DFT results

CCs (010) [Pnma], film 7.4 angstroms in thickness by PBEsol (remark: doubtful: the cells may differ in a second way, such as a distortion that only some of them made, so their differences needn't come from the stated change) => surface energy 0.23 J/m²
Al2PSb (11-20) [R3m], film 6.2 angstroms in thickness by LDA (remark: doubtful: it includes the strain energy of another functional's geometry) => surface energy 0.78 J/m²
CrZnZr2 (110) [P4/mmm], film 4.6 angstroms in thickness by r2SCAN (remark: doubtful: the reference from which the result counts may be unsound) => surface energy 1.46 J/m²
LuAlSi [Cmcm], (100) surface, 7.9 Å film by N12 (remark: doubtful: it includes the strain energy of another functional's geometry) => surface energy 1.70 J/m²
CCrNZr (11-20) [R3m], film 7.9 angstroms in thickness by HSE06 (remark: not the ground state; doubtful: it includes the strain energy of another functional's geometry) => surface energy 3.82 J/m²
Pd2P [Fm-3m], (311) surface, 8.5 Å film by vdW-DF3-opt2 (remark: doubtful: it includes the strain energy of another functional's geometry) => surface energy 1.32 J/m²
W3Te4 [R-3], (0001) surface, 7.8 Å film by HSE12+SOC (remark: doubtful: it includes the strain energy of another functional's geometry) => surface energy 0.73 J/m²
Ag2Au2Mg3 (0001) [R-3m], film 13.4 angstroms in thickness by r²SCAN+SOC (remark: doubtful: it includes the strain energy of another functional's geometry) => surface energy 0.97 J/m²
PdRb2SSe (100) [Cmc21], film 7.4 angstroms in thickness by HSE06 => surface energy 0.56 J/m²
Pt3V (311) [Pm-3m], film 4.7 angstroms in thickness by HSE06 (remark: doubtful: it includes the strain energy of another functional's geometry) => surface energy 2.23 J/m²
Pb5S3SeTe (100) [Imm2], film 8.5 angstroms in thickness by r2SCAN => surface energy 0.25 J/m²
Hf2Si [P-62m], (10-10) surface, 6.3 Å film by r2SCAN => surface energy 2.35 J/m²
Bi2SSe2 (001) [Pnma], film 17.3 angstroms in thickness by HISS (remark: doubtful: it includes the strain energy of another functional's geometry) => surface energy 0.28 J/m²
Br2Cs (110) [I4/mmm], film 6.9 angstroms in thickness by r2SCAN => surface energy 0.08 J/m²
Ag2InY3 (101) [P4/mmm], film 13.7 angstroms in thickness by r2SCAN => surface energy 1.23 J/m²
Ge3Ti2Zn (110) [Amm2], film 7.7 angstroms in thickness by r²SCAN+D3(BJ) => surface energy 1.62 J/m²
Ca2ClN (11-20) [P63/mmc], film 9.0 angstroms in thickness by HSE06 => surface energy 0.96 J/m²
CuIn3Ir2Mg3 (10-10) [P-62m], film 19.8 angstroms in thickness by HSEsol (remark: doubtful: it includes the strain energy of another functional's geometry) => surface energy 1.47 J/m²
B6Ba (110) [Pm-3m], film 12.0 angstroms in thickness by MACE-MPA-0 (machine-learned potential) => surface energy 1.88 J/m²
AuBaInZn (11-20) [R3m], film 6.8 angstroms in thickness by r2SCAN => surface energy 0.63 J/m²
BiCu2Sn (10-10) [P-3m1], film 3.7 angstroms in thickness by SOGGA (remark: doubtful: it includes the strain energy of another functional's geometry) => surface energy 0.66 J/m²
Cu5Ni4 (110) [I4/mmm], film 10.5 angstroms in thickness by HSE06 (remark: doubtful: it includes the strain energy of another functional's geometry) => surface energy 1.04 J/m²
CdLaPd (10-10) [P-62m], film 19.8 angstroms in thickness by r2SCAN => surface energy 1.12 J/m²
Au3CoNi2Sn6 (100) [C2/m], film 19.0 angstroms in thickness by HSE03 (remark: doubtful: it includes the strain energy of another functional's geometry) => surface energy 1.15 J/m²